Computed values

[MACE-MPA-0+D3(BJ) (machine-learned potential)] silica (I4_1/amd): energy per atom referenced to the C2/c structure = 175.2 meV atom⁻¹